DFT results

La4Br5Cl (C2/m)
functional: r2SCAN+rVV10
ħω_p (intraband, unscreened): 2.02 eV
minimum unscreened ħω_p over polarizations: 1.48 eV
lowest plasmon energy: 12.97 eV
plasmonic quality factor −ε1/ε2 at 633 nm: 0.16
absorptance averaged over the solar spectrum in the opaque limit: 56 %
light transmittance τv of a 10 nm layer: 60 %

Sr2NiSi3 (Fmmm)
functional: r2SCAN meta-GGA
ħω_p (intraband, unscreened): 3.15 eV
minimum unscreened ħω_p over polarizations: 1.71 eV
lowest plasmon energy: 13.14 eV
absorptance averaged over the solar spectrum in the opaque limit: 56 %
light transmittance τv of a 10 nm layer: 45 %
hyperbolic window width: 0.11 eV

Y2ScRhAl3Ge2 (Amm2)
functional: r2SCAN meta-GGA
ħω_p (intraband, unscreened): 2.73 eV
minimum unscreened ħω_p over polarizations: 2.57 eV
lowest plasmon energy: 15.60 eV
absorptance averaged over the solar spectrum in the opaque limit: 51 %
light transmittance τv of a 10 nm layer: 22 %
hyperbolic window width: 0.00 eV

TiNbMn2 (P4/mmm)
functional: r2SCAN meta-GGA
ħω_p (intraband, unscreened): 5.61 eV
lowest plasmon energy: 10.58 eV
absorptance averaged over the solar spectrum in the opaque limit: 42 %
light transmittance τv of a 10 nm layer: 12 %
hyperbolic window width: 0.00 eV
avg. Im ε_inter for λ from 800 to 2500 nm: 21